DFT results

At the DFT (PBEsol) level, an As atom occupying a Se lattice site in ordered CdSe₀.₅Te₀.₅ (space group Pmc2₁) (substitution level 1/8) shows a substitutional energy of 1.86 eV.
At the HSE06 hybrid DFT level, In substituting for Ag in AgCu2 (space group Fd-3m) (1 in 8) (remark: doubtful: it includes the strain energy of another functional's geometry) shows a substitutional energy of -0.34 eV.
At the r2SCAN meta-GGA level, a Ta atom occupying a Hf lattice site in Y₂HfO₅ (space group C2/c) (substitution level 1/4) (remark: doubtful) shows a substitutional energy of 3.17 eV.
At the DFT (PBEsol) level, a N atom occupying a B lattice site in Pt₃B₂ (space group R-3c) (substitution level 1/16) shows a substitutional energy of 3.90 eV.
According to r²SCAN+SOC, a vanadium atom occupying a Nb lattice site (site 2 of 2) in Ta₂Nb₂TiC₅ (space group R3m) (substitution level 1/8) (remark: doubtful: it includes the strain energy of another functional's geometry) has a substitutional energy of 0.59 eV.
At the PET-OMat-S (machine-learned potential) level, a Rb atom occupying a Cs lattice site in cesium octafluororhenate(VII) (CsReF₈) (space group P4/nmm) (substitution level 1/4) shows a substitutional energy of 0.19 eV.
At the HSE06 hybrid DFT level, a Ta atom occupying a Ga lattice site in hexagonal YGaO₃ (space group P6₃cm) (substitution level 1/6) shows a substitutional energy of -0.61 eV.
According to DFT (PBEsol), a C atom occupying a N lattice site (next to 1 In and 5 Sc) in Sc₄InGaN₆ (space group Pm) (substitution level 1/12) has a substitutional energy of 3.82 eV.